Computed values

DFT (PBEsol) run on Hf4GaC3 (hafnium gallium carbide) in #194 finished: density of states N(E) averaged over approximately EF ± 0.4 eV = 0.212 states/eV per atom
DFT (PBEsol) run on Nb3MnO6 (niobium manganese oxide) in #182 finished: density of states N(E) averaged over approximately EF ± 0.4 eV = 0.301 states/eV per atom, spin polarization near EF = 65.87 %, largest atomic spin magnetic moment = 4.065 μ_B